Simulation summary

Task: estimate the PBEsol result for AuPd3In intermetallic (space group Cm, No. 8).
Answer: cell parameter a 5.096 angstrom, lattice constant b 2.931 angstrom, c 10.99 angstrom, mass per unit volume 12.93 g/cm^3, mean NN distance 2.734 angstrom and average distance d_avg from Pd to the 12 nearest atoms 2.846 angstrom

Q: What does LDA give for pseudobrookite MgTi2O5(001) surface (10.1 Å thick)?
A: The theoretical energy gap is 2.04 eV.
Measurements on bulk MgTi2O5 (Cmcm) find a band gap of 3.6 eV (298 K).

Q: What does PBE give for the (110) surface plane of strontiofluorite (SrF2) (14.3 Å thick)?
A: The valence band maximum below the vacuum level is 6.45 eV.
In the lab, SrF2 (Fm-3m) shows an ionisation energy of 10.96 eV (printed as work function, Fermi energy plus half the gap).

Q: What does r2SCAN give for wurtzite AlN(10-10) surface (10.8 Å thick) (remark: doubtful: it includes the strain energy of another functional's geometry)?
A: The surface energy per unit area is 2.42 J/m2.

Q: What does PBE give for the barium strontium titanium oxide BaSrTi2O6 (space group I4mm, No. 107)?
A: The cell parameter a is 5.607 angstrom, the c is 8.154 angstrom, the mass per unit volume is 5.398 g/cm^3, the mean NN distance is 2.082 angstrom and the average distance d_avg from Ti to the 6 nearest atoms is 2.006 angstrom.

Task: estimate the r2SCAN result for a neutral Ge vacancy defect (site 3 of 4) in GeSi3 (space group P3m1, No. 156) (48-site supercell, μ_Si at the Si-rich limit).
Answer: defect formation energy 3.31 eV

Task: estimate the r2SCAN result for PbMgSeTe(11-20) surface (space group R3m, No. 160) (4.3 Å thick) (remark: doubtful: it includes the strain energy of another functional's geometry).
Answer: surface energy per unit area 0.22 J/m2

Task: estimate the WC result for Al substituting for Sn (site 1 of 3) in Sn3Si5 (space group R3m) (1 in 12) (remark: doubtful: it includes the strain energy of another functional's geometry).
Answer: energy of substitution 0.25 eV

Task: estimate the PBEsol result for E-phase TiNiSi(001) surface (10.4 Å thick).
Answer: mean NN distance 2.373 angstrom, distance between the top and bottom atomic planes of the slab 9.178 angstrom and separation of the closest pair of atoms 2.249 angstrom

Q: What does r2SCAN give for the (010) surface of PdSe2 (space group Pa-3) (12.5 Å film) (remark: doubtful: it includes the strain energy of another functional's geometry)?
A: The surface energy per unit area is 0.30 J/m2.

Q: What does PET-MAD-S 1.6 (machine-learned potential) give for the tantalum niobium carbide TaNbC (space group P3m1, No. 156)?
A: The volume per atom is 14.0 A^3/atom.

Task: estimate the PBEsol result for the aluminum niobium oxide AlNbO4 (space group Pbcn, No. 60).
Answer: B0 242 GPa

Task: estimate the PBE result for Al2InGaP3As (space group Cm, No. 8).
Answer: average distance d_avg from In to the 4 nearest atoms 2.560 angstrom and average distance d_avg from Al to the 4 nearest atoms 2.423 angstrom

Q: What does PBE give for CuPt-type InAlP2(11-20) surface (6.1 Å thick)?
A: The valence band maximum below the vacuum level is 5.45 eV.

Task: estimate the LDA result for InGaPAs(11-20) surface (space group R3m, No. 160) (8.1 Å thick).
Answer: valence band maximum below the vacuum level 5.29 eV

Task: estimate the PBE result for Al incorporated on the Sn sublattice (site 1 of 2) in HfSn2SiO8 (space group Cmm2, No. 35) (1 out of 8) (remark: doubtful: it includes the strain energy of another functional's geometry).
Answer: energy of substitution -2.31 eV